Simulation summary

Task: estimate the rVV10 result for CaLaIn4 (Imm2).
Answer: DOS within ~0.2 eV of E_F 0.579 states/eV per atom

Task: estimate the MACE-MPA-0 (machine-learned potential) result for Hf2NSe (R3m).
Answer: single-crystal elastic constant C44 88.57 GPa, Poisson's ratio (Voigt–Reuss–Hill average) 0.281, longitudinal sound speed in the polycrystalline material 4.840 km/s, isotropic aggregate V_S 2.673 km/s and Debye temperature from elastic constants 356.2 K

Task: estimate the B1WC result for C2S (P21/m).
Answer: theoretical lowest direct band-gap energy E_dir 5.738 eV

Task: estimate the MACE-MPA-0 (machine-learned potential) result for Sn2Au2Sr (I4/mmm).
Answer: G_Hill 13.75 GPa, Hill-averaged Young's modulus 38.07 GPa, single-crystal elastic constant C11 66.86 GPa, single-crystal elastic constant C12 44.50 GPa, single-crystal elastic constant C13 50.11 GPa and single-crystal elastic constant C33 73.03 GPa